* paramelaconite (Cu4O3), As incorporated on the O sublattice (As_{O}) (site 2 of 2), 16.7% As-doped: MS0 average DOS within approximately ±0.4 eV of the Fermi level 0.260 states/eV per atom, spin polarization near EF -30.39 %, net magnetic moment of the simulation cell (spin only) 1.286 μB, largest single-site spin moment (m_max) 0.591 μB
* Rb2Ag2CdHgSe4 (C222): PET-MAD-S 1.6 (machine-learned potential) cell volume per atom 28 Å3/atom
* Ta4W5Mo (P4/mmm), Hf incorporated on the Ta sublattice (Hf_{Ta}) (site 1 of 2), site fraction 1/16: SG4 average DOS within approximately ±0.4 eV of the Fermi level 0.636 states/eV per atom
* NaMgCuF6 (P312), (11-20) slab, 5.1 Å thick film: PBEsol total magnetic moment per atom 0.0 μB per atom
* AuSn5Sb4 (I4/mmm), (100) slab, 8.5 Å thick film: r2SCAN+SOC (remark: doubtful) average DOS within approximately ±0.2 eV of the Fermi level 0.438 states/eV per atom
* SrCaMnBiO6 (Cm): TASK total magnetic moment per atom 0.4 μB per atom
* Ga4N3As (Pm), neutral Ga vacancy (V_{Ga}) (site 2 of 4), supercell size: 32 atoms, reference: pure elements: r²SCAN E_form 2.7 eV
* InPS2Se2 (C2): HSE12s calculated direct band gap 3.013 eV
* ErIr2Si2 (I4/mmm): HSE06 total magnetic moment per atom 0.6 μB per atom
* Pt4CuAl3 (Fmmm), (100) slab, 4.0 Å thick film: HSE06 workfunction 4.8 eV
* Ca2SnGeTe4 (P2/m): HSE06 calculated max. energy gap near EF 1.611 eV, calculated energy gap between occupied and unoccupied states 1.611 eV
* Ni2AlGe3 (C2221): PBEsol heat of formation -0.4 eV/atom
* AgTlS (Pnma), neutral interstitial Tl (Tl_{i}), supercell size: 24 atoms, reference: pure elements: r2SCAN+SOC (remark: doubtful: it includes the strain energy of another functional's geometry) E_form 1.3 eV
* Pd2Al (Pnma), Sb incorporated on the Pd sublattice (Sb_{Pd}) (site 2 of 2), site fraction 1/16: PBEsol average DOS within approximately ±0.4 eV of the Fermi level 0.275 states/eV per atom
* MgSc3Pd2 (P4/mmm), (110) slab, 7.1 Å thick film: HSE06 (remark: doubtful) average DOS within approximately ±0.2 eV of the Fermi level 0.739 states/eV per atom
* MgTiTa2O8 (C2), neutral Ta vacancy (V_{Ta}) (8-fold site), 48-atom supercell: WC net magnetic moment of the simulation cell (spin only) 1 μB, largest single-site spin moment (m_max) 0.664 μB
* YAu5 (F-43m): PBEsol bulk modulus K 145 GPa
* A15 Ti3Pt, Cd incorporated on the Ti sublattice (Cd_{Ti}), 8.33% Cd-doped: HSE12 average DOS within approximately ±0.4 eV of the Fermi level 0.609 states/eV per atom
* WPtNi2 (I-4m2), (100) slab, 7.3 Å thick film: r²SCAN E_surf 2.8 J/m²
* Ca4SnP (P4/mmm), Ga substituting for Sn, 1 in 4: PBEsol average DOS within approximately ±0.4 eV of the Fermi level 0.397 states/eV per atom
* Y4NiPd15P8 (C2): r²SCAN average DOS within approximately ±0.4 eV of the Fermi level 0.379 states/eV per atom
* RhPt2Al4 (R-3m), (0001) slab, 13.7 Å thick film: HSE12s workfunction 4.3 eV
* Pb2Sn2SeTe3 (C2/m), (010) slab, 11.1 Å thick film: LDA EA 4.6 eV
* YWN3 (C2/m), (010) slab, 7.1 Å thick film: vdW-DF-cx EA 3.8 eV